Simulation summary

[HSE06 hybrid DFT] O vacancy with 2 La in place of Hf and Zr beside it near the interface of orthorhombic Hf0.5Zr0.5O2(100) on amorphous Al2O3, within non-crystalline Al2O3, 0.0 Å from interface no. 1 (remark: one site in one model; shallow levels aren't counted): stable charge with the Fermi level at the VBM of orthorhombic Hf0.5Zr0.5O2 = 0.00 e, stable charge with the Fermi level at the CBM of orthorhombic Hf0.5Zr0.5O2 = -2 e
[HISS] near-interface V_O–H defect in the o-Hf0.5Zr0.5O2(100)/a-SiO2 stack, within non-crystalline SiO2, 1.9 Å from interface no. 1 (remark: one site in one model; shallow levels aren't counted; the passivant doesn't stay bonded at the defect; a nearby site is lower; a lower state of another sort isn't counted): stable charge with the Fermi level at the VBM of orthorhombic Hf0.5Zr0.5O2 = 3 e, stable charge with the Fermi level at the CBM of orthorhombic Hf0.5Zr0.5O2 = -1 e